DFT results

We ran HSE on TaLaMg2O6 [R-3] (10 GPa) and found that its theoretical smallest direct gap is 6.027 eV and its median energy of the optical transitions is 10.66 eV. We ran GGA-PBEsol on SnBaLi2O4 [I-42m] and found that its formation energy is -2.1 eV per atom. When CaSn4Se5 [R-3m] (+1.2% shear strain between [0001] and [11-20]) is calculated with HSE, the mean distance to the nearest neighbour is 2.986 Å, the shortest distance from Ca to its first shell of neighbours is 2.968 Å and the longest distance from Ca to its first shell of neighbours is 3.003 Å. When Ni3Te4 [R-3m] (20 GPa) is calculated with HISS, the volume is 17 Å³ per atom.